DFT results

| compound | system | method | remark | result |
|---|---|---|---|---|
| bare Mo(110) | surface Mo atom (bonded to 10 Mo, and to F of the adsorbate; 0.2 Å above the adsorbate-free surface's top heavy atom; one of 3 alike) beside intact adsorbed TiF4, coverage 0.89 per nm² | r2SCAN ΔSCF on r2SCAN+rVV10 geometries | its lab check passed, but had no case like this | core-level Mo 3d5/2 binding energy (from the Fermi level, calibrated to one measured line) 228.03 eV; core-level Mo 3d5/2 binding-energy shift (relative to the substrate's own line) 0.14 eV; initial-state part of the Mo 3d5/2 shift (relative to the substrate's own line) 0.29 eV; final-state (screening) part of the Mo 3d5/2 shift (relative to the substrate's own line) -0.15 eV |
| bare Si(100) in the p(2×2) buckled-dimer reconstruction | Mo atom (in ClMoO2; bonded to 2 O and Cl, and to Si of the surface) of reacted MoO2Cl2 (split into ClMoO2 (on Si) and Cl (on Si)), adsorbed at a surface density of 0.85 × 10¹⁴ per cm² | PBEsol ΔSCF on r2SCAN+rVV10 geometries | its lab check passed, but had no case like this; its calibration, in a metal, may not carry over; other products may be lower; less sure, as electrons probably drifted into a level that the hole pulls down; about the mean of a spin-split line; less sure for a transition metal in a compound | core-level Mo 3d5/2 binding energy (from the vacuum level of the adsorbate-free surface, calibrated to one measured line) 234.13 eV |